Computed values

With WC, we obtain for AlGe (P-1) an electronic DOS in a window of about ±0.2 eV centered on the Fermi energy of 0.054 states/eV per atom.
Calculations on LiCu2Si (Fm-3m) (at 20 GPa) with r2SCAN yield an electronic DOS in a window of about ±0.2 eV centered on the Fermi energy of 0.192 states/eV per atom and a mean carrier speed at the Fermi energy of 11.64 10⁵ m/s.
With PBEsol, we obtain for ScTe (P4/nmm) an electronic DOS in a window of about ±0.2 eV centered on the Fermi energy of 0.629 states/eV per atom, a mean carrier speed at the Fermi energy of 4.110 10⁵ m/s, a direction-averaged Drude plasma frequency of 3.643 eV, a free-carrier plasma energy in the ab plane of 4.231 eV, an unscreened plasma frequency along c of 2.007 eV and a direction-averaged ρλ of 17.21 10⁻¹⁶ Ω m².
With HISS+SOC, we obtain for ZrWIr6 (P-6m2) (on the lattice of TaWIr6) an electronic DOS in a window of about ±0.2 eV centered on the Fermi energy of 0.259 states/eV per atom.
With SG4, we obtain for CaZnSi (Imma) (on the lattice of CaAlSi) an electronic DOS in a window of about ±0.2 eV centered on the Fermi energy of 0.364 states/eV per atom.
Calculations on TaNbCu3Al3 (P4mm) with r²SCAN+rVV10+SOC yield an electronic DOS in a window of about ±0.2 eV centered on the Fermi energy of 0.473 states/eV per atom.
Calculations on Ag4In (C2/m) with TM yield an electronic DOS in a window of about ±0.2 eV centered on the Fermi energy of 0.287 states/eV per atom.
With LDA, we obtain for CHf3N2 (Immm) an electronic DOS in a window of about ±0.2 eV centered on the Fermi energy of 0.260 states/eV per atom.
Calculations on GeSc2Se (R-3m) ([0001], [1-100] shear strain component = +1.12%) with HISS yield an electronic DOS in a window of about ±0.2 eV centered on the Fermi energy of 0.094 states/eV per atom, an E_strain of 0.518 meV per atom and a τ of 0.712 GPa.
With PBEsol, we obtain for N3Sc4 (I4/mmm) an electronic DOS in a window of about ±0.2 eV centered on the Fermi energy of 0.333 states/eV per atom, a G_H of 127.8 GPa, an E_VRH of 306.4 GPa, an elastic stiffness c11 of 346.3 GPa, an elastic stiffness c12 of 82.12 GPa and an elastic stiffness c13 of 82.87 GPa.
With LDA, we obtain for BaCu3Pd2 (P6/mmm) (with the lattice vectors of BaNi2Cu3) an electronic DOS in a window of about ±0.2 eV centered on the Fermi energy of 0.271 states/eV per atom.
Calculations on Al2HfMn3 (P4/mmm) ([100], [001] shear strain component = +3.6%) with LDA yield an electronic DOS in a window of about ±0.2 eV centered on the Fermi energy of 1.286 states/eV per atom, a spin polarisation near the Fermi level of -49.30 % and a maximum local spin moment of 2.126 μ_B.